First-principles data

We ran r2SCAN on Ti2PtAu (space group P4/mmm) and found that its average volume per atom is 15.8 Å3/atom. We ran HSE06 on ordered MgSe0.5Te0.5 (space group R-3m) (+1% strain along the [1-100] axis, no transverse cell relaxation) and found that its minimum optical phonon frequency ω_min at the Γ point (imaginary modes negative) is 69.78 cm^-1. When CaAgSeCl (space group R-3m) is calculated with rVV10, the orientationally averaged effective hole mass (harmonic average) is 0.697 m₀, the Hill shear modulus is 15.74 GPa, the Young's modulus (Voigt–Reuss–Hill average) is 41.21 GPa, the single-crystal elastic constant C11 is 70.31 GPa and the single-crystal elastic constant C12 is 36.92 GPa. We ran HSE12s on ordered Na0.25Li0.75CuS (space group C2/m) (remark: doubtful: this method may have relaxed the cell to another structure than the given one) and found that its theoretical band-gap energy is 1.82 eV. We ran rVV10 on TaNb4Mo (space group Cmmm) (+2% uniaxial strain along [100]) and found that its N(E) within ~0.2 eV of E_F is 1.325 states/eV per atom, its total energy per atom referenced to zero strain is 4.005 meV per atom and its stress along the uniaxial loading direction (positive for tension) is 3.413 GPa. When Ti2SiC (space group P4/mmm) (-0.5% uniaxial strain along [100]) is calculated with TPSS, the N(E) within ~0.2 eV of E_F is 0.194 states/eV per atom and the average electron speed at the Fermi level is 3.572 10⁵ m/s. When ordered PbSe0.5S0.5 (space group C2/m) is calculated with r2SCAN (remark: without LO-TO splitting), the highest optical phonon frequency at Γ is 203 cm^-1. When AuCu I (uniaxial strain ∥ [001]: -2.4%) is calculated with optB88-vdW (remark: without LO-TO splitting), the highest optical phonon frequency at Γ is 190 cm^-1. When ordered Rb0.5Li0.5Cl (space group P4/nmm) (uniaxial strain ∥ [001]: +1.6%) is calculated with LDA (VWN), the theoretical minimum direct energy gap is 4.761 eV. When TaNbN2 (space group Pmm2) is calculated with HSE06 (remark: without LO-TO splitting), the highest optical phonon frequency at Γ is 609 cm^-1. We ran r2SCAN on TaRh (space group P4/mmm) and found that its formation enthalpy is -0.50 eV/atom. When Fe7Ni (space group Im-3m) is calculated with LDA, the average volume per atom is 10.5 Å3/atom.